Computed values

Calculations on Ge4SSeTe2 [R-3m] (at 1.5 GPa) with DFT-PBEsol (remark: without LO-TO splitting) yield a top optical phonon of 217 cm-1.
Calculations on 3R-ScCuO2 (-2.4% uniaxial strain along [1-100], other dimensions held) with r2SCAN+D3(BJ)-ATM (remark: without LO-TO splitting) yield a top optical phonon of 722 cm-1.
Calculations on orthorhombic Cu2 Mg3 Ni1 Y6 [Cmmm, orthorhombic] (+1% biaxial strain in the (010) plane, other dimensions held) with DFT-r2SCAN (remark: without LO-TO splitting) yield a top optical phonon of 215 cm-1.
Calculations on hexagonal Ga1 Hf2 N1 [P63/mmc, hexagonal] with DFT-PBEsol (remark: without LO-TO splitting) yield a top optical phonon of 549 cm-1.
With DFT-PBEsol, we obtain for tetragonal Ga4 Lu1 Ti2 [I4/mmm, tetragonal] (remark: without LO-TO splitting) a top optical phonon of 306 cm-1.
With DFT-PBEsol, we obtain for trigonal Cd3 Hg1 S2 Te2 [P3m1, trigonal] (at 6 GPa) (remark: without LO-TO splitting) a top optical phonon of 308 cm-1.
Calculations on hexagonal Sr1 Zn2 [P6/mmm, hexagonal] with DFT (LDA) (remark: without LO-TO splitting) yield a top optical phonon of 170 cm-1.
With SevenNet-0 (machine-learned potential), we obtain for Cd5S4Te [I-4m2] (remark: without LO-TO splitting) a top optical phonon of 256 cm-1.
Calculations on rhombohedral F3 Mo1 O3 Rb3 [R3, rhombohedral] with DFT-r2SCAN (remark: without LO-TO splitting) yield a top optical phonon of 904 cm-1.
With DFT-r2SCAN, we obtain for Heusler MnRh2Ge [Fm-3m] (remark: without LO-TO splitting) a top optical phonon of 248 cm-1.
Calculations on tetragonal Se1 Si2 Te1 Zr2 [P4mm, tetragonal] (+2% biaxial strain in the (110) plane, other dimensions held) with DFT-HSE06 (remark: without LO-TO splitting) yield a top optical phonon of 344 cm-1.
Calculations on trigonal Au2 Mg2 P4 Sr3 [P-3m1, trigonal] with DFT-HSE06 (remark: without LO-TO splitting) yield a top optical phonon of 344 cm-1.